r2SCAN+rVV10 predicts that P4/nmm CuMnAs(100) on I-42d CuPN2(110) (remark: this method failed a lab check: work of separation) has an interface separation energy of 1.90 J m⁻². DFT (r2SCAN) gives a-SiO2/largely crystalline HfO2 with a layer of (P,Zr)Ox, P:Zr = 75:25 (remark: a learned potential made the glass) a ΔVth of -0.471 V, an increase in stack thickness of 3.616 Å and an E_form per cation w.r.t. crystalline oxide of -0.534 eV. r2SCAN+rVV10 with HSE06 band edges predicts that a CuSe2 (010) (Pnnm) contact on MgGeN2 (010) (Pna2_1) (remark: this method failed a lab check: a barrier's change between two metals on one substrate) has an n-type Schottky barrier height of 1.48 eV and a p-type Schottky barrier height of 2.69 eV. r2SCAN with HSE06 band edges predicts that 6H-SiC (0001) covered by BeCo (remark: this method failed its lab check) has an n-type Schottky barrier height of 0.83 eV and a p-type Schottky barrier height of 2.08 eV. DFT (r2SCAN) gives ZnO (000-1) covered by TaIr3 a specific interfacial energy of 0.97 J m⁻². r2SCAN with HSE06 band edges gives Y2In on GaN(000-1) (remark: this method failed its lab check) an n-type Schottky barrier height of -0.04 eV and a p-type Schottky barrier height of 3.19 eV. r2SCAN+rVV10 with HSE06 band edges predicts that F-43m AlP(110) on Pmc21 AlInN2(100) [wurtzite (11-20)] has a hole barrier from AlP into AlInN2 of 0.96 eV and an electron barrier from AlInN2 into AlP of 0.72 eV. r2SCAN+rVV10 predicts that Sn(100) on ScN(001) (rock salt structure) has a film–substrate separation of 2.60 Å.